Calculated properties

α-cristobalite SiO2(101) surface with 4.9 single silanol groups/nm², reaction B-O-H* + ZrCl4 → B-O-ZrCl3* + HCl (next cycle's ligand exchange; following O-H* + BCl3 → O-BCl2* + HCl and then O-BCl2* + H2O → O-BCl(OH)* + HCl and then O-BCl(OH)* + H2O → O-B(OH)2* + HCl; the grafted B is bonded to one O of the surface), cell area 1.63 nm² by HSE06-D3(BJ)//r²SCAN+rVV10 (remark: not checked against measurements) -> energy of adsorption of the unreacted species (exothermic taken as negative) -1.17 eV, ΔE_rxn (separated reactants → separated products) -0.14 eV, reaction energy at the best site found, after byproduct desorption and relative to the separated reactants -0.37 eV, reaction energy ΔE from non-interacting reactants to adsorbed products, desorption not included -0.68 eV, energy cost of releasing the product molecule from the surface into the gas phase 0.54 eV